DFT results

| formula | symmetry | case | measured | theory | remark | result |
|---|---|---|---|---|---|---|
| Ag8As | #139 | - | - | DFT (r2SCAN) | - | near-Fermi-level density of states (DOS, window half-width ≈ 0.4 eV) 0.288 states/eV per atom |
| CaSnO3 | R-3 | Cu substituting for Ca, 1 in 8 | - | DFT (r2SCAN) | doubtful: the run may have ended in a false, metastable or unconverged electronic or spin state | substitutional energy 6.66 eV |
| UB2O6 (uranyl metaborate) | #5 | two-dimensional crystal, 3 layers thick | - | LDA+U+SOC | - | EA 5.00 eV |
| Cu3Ag3Sn2 | Pmm2 | - | - | SevenNet-0 (machine-learned potential) | - | average volume per atom 17.0 Å^3/atom |
| Zr8ZnCd3O2 | P1 | - | - | r2SCAN+D3(BJ)-ATM | doubtful: it includes the strain energy of another functional's geometry | formation energy per atom -0.92 eV/atom |
| AlPtNb6 | #200 | - | - | N12-SX | - | near-Fermi-level density of states (DOS, window half-width ≈ 0.4 eV) 0.866 states/eV per atom |
| CaSiN2 (calcium silicon nitride) | #122 | (110) surface, 3.7-Å-thick slab | bulk CaSiN2 (orthorhombic, Pbca): optical gap = 4.16 eV (powder, diffuse reflection spectrum) | r2SCAN+D3(BJ)-ATM | - | calculated band gap 2.54 eV |
| Zn2Zr4ON | #38 | - | - | MACE-MPA-0 (machine-learned potential) | - | bulk modulus B 152 GPa |